Ag$_{5}$Ca$_{6}$Ir [No. 65]
functional: MACE-MPA-0 (machine-learned potential)
bulk modulus B$_{0}$: 37 GPa